| Crystal | Space group | System | Method | Remark | Initial-state term of ΔE<sub>B</sub>(Al 2p) (defective minus perfect crystal) [eV] |
|---|---|---|---|---|---|
| alpha-Al<sub>2</sub>O<sub>3</sub> | R-3c, No. 167 | Cl<sub>O</sub>–Ge<sub>Al</sub> center, charge -2, atom: Al with 4 O at 1.84 to 2.37 Å, 2.5 Å from the defect | r²SCAN ΔSCF | such values missed their lab check, which had only other elements | -1.01 |